DFT results

[RPBE//r2SCAN+rVV10] In2O3 (bixbyite), (111) surface, no adsorbates, reaction In* + Al(C2H5)3(g) → [1 Al in In's place]* + In(C2H5)3(g) at a top In atom (originally bonded to 5 O), 1.78 nm² cell (remark: not checked against measurements): reaction energy of the conversion = -1.84 eV
[HSE06-D3(BJ)//r2SCAN+rVV10] bare beta-Ga2O3(010), reaction Ga* + 2 Zn(CH3)2(g) → [2 Zn in Ga's place, with 1 CH3 adsorbed]* + Ga(CH3)3(g) at a top Ga atom (originally bonded to 3 O), 1.37 nm² cell (remark: not checked against measurements; the surface is metastable, as it has a lower form): reaction energy of the conversion = -2.87 eV
[ωB97M-V//r2SCAN+rVV10] bare rutile SnO2(110), reaction Sn* + 2 AlCl3(g) → [2 Al in Sn's place, with 2 Cl adsorbed]* + SnCl4(g) at a top Sn atom (originally bonded to 5 O), 1.29 nm² cell (remark: not checked against measurements; sensitive to the slab's thickness; the new atom lies far from the old one's site): reaction energy of the conversion = -4.82 eV
[rev-vdW-DF2//r2SCAN+rVV10] bare amorphous Al2O3 surface, reaction Al* + Ga(CH3)3(g) → [1 Ga in Al's place]* + Al(CH3)3(g) at a top Al atom (originally bonded to 3 O), 1.11 nm² cell (remark: not checked against measurements; one patch of a glass that a learned potential made): reaction energy of the conversion = 2.09 eV
[rev-vdW-DF2//r2SCAN+rVV10] bare Cu2O(111), reaction Cu* + TiCl4(g) → [1 Ti in Cu's place, with 3 Cl adsorbed]* + CuCl(g) at a top Cu atom (originally bonded to 1 O), 1.24 nm² cell (remark: not checked against measurements; a state may be metastable): reaction energy of the conversion = -1.14 eV
[HSE06-D3(BJ)//r2SCAN+rVV10] bare (10-10) surface of wurtzite ZnO, reaction Zn* + TaF5(g) → [1 Ta in Zn's place, with 3 F adsorbed]* + ZnF2(g) at a top Zn atom (originally bonded to 3 O), 1.34 nm² cell (remark: not checked against measurements): reaction energy of the conversion = -0.57 eV
[RPBE//r2SCAN+rVV10] bare amorphous HfO2 surface, reaction Hf* + 2 BCl3(g) → [2 B in Hf's place, with 2 Cl adsorbed]* + HfCl4(g) at a top Hf atom (originally bonded to 5 O), 1.19 nm² cell (remark: not checked against measurements; one patch of a glass that a learned potential made): reaction energy of the conversion = -3.18 eV
[rev-vdW-DF2//r2SCAN+rVV10] Y2O3 (bixbyite), (111) surface, no adsorbates, reaction Y* + Al(CH3)3(g) → [1 Al in Y's place]* + Y(CH3)3(g) at a top Y atom (originally bonded to 5 O), 1.94 nm² cell (remark: not checked against measurements): reaction energy of the conversion = 3.45 eV
[r2SCAN+rVV10] bare monoclinic ZrO2(-111), reaction Zr* + TiCl4(g) → [1 Ti in Zr's place]* + ZrCl4(g) at a top Zr atom (originally bonded to 6 O), 1.33 nm² cell (remark: not checked against measurements): reaction energy of the conversion = 0.70 eV
[ωB97M-V//r2SCAN+rVV10] clean rutile TiO2(110) surface, reaction Ti* + SiCl4(g) → [1 Si in Ti's place]* + TiCl4(g) at a top Ti atom (originally bonded to 5 O), 1.15 nm² cell (remark: not checked against measurements; sensitive to the slab's thickness): reaction energy of the conversion = -0.02 eV
[rev-vdW-DF2//r2SCAN+rVV10] MgO (100) surface, no adsorbates, reaction Mg* + Al(C2H5)3(g) → [1 Al in Mg's place, with 1 C2H5 adsorbed]* + Mg(C2H5)2(g) at a top Mg atom (originally bonded to 5 O), 1.41 nm² cell (remark: not checked against measurements): reaction energy of the conversion = 1.08 eV
[rev-vdW-DF2//r2SCAN+rVV10] NiO (100) surface, no adsorbates, reaction Ni* + NbCl5(g) → [1 Nb in Ni's place, with 3 Cl adsorbed]* + NiCl2(g) at a top Ni atom (originally bonded to 5 O), 1.38 nm² cell (remark: not checked against measurements): reaction energy of the conversion = -2.30 eV
[rev-vdW-DF2//r2SCAN+rVV10] La2O3(0001) (hexagonal, bare surface), reaction La* + SnCl4(g) → [1 Sn in La's place, with 1 Cl adsorbed]* + LaCl3(g) at a top La atom (originally bonded to 6 O), 1.20 nm² cell (remark: not checked against measurements): reaction energy of the conversion = 0.74 eV